When an H atom (of a hydroxyl; nearest O at 0.975 and 2.14 Å; its O has Zn at 2.09 Å (which has 4 O), Zn at 2.11 Å (4 O), In at 2.26 Å (6 O)) at interstitial H (charge +1; as a hydroxyl; nearest metals Zn at 2.4 Å, In at 2.5 Å, Zn at 2.6 Å, Ga at 3.3 Å and Ga at 3.7 Å) in InGaZnO$_{4}$ (amorphous, low density, 4.75 g/cm³) is calculated with LAK on r2SCAN geometries (remark: such values missed their lab check, which had only other elements; a learned potential made the glass), the quadrupole coupling C_Q of ²H is 0.271 MHz and the field-gradient asymmetry η is 0.02.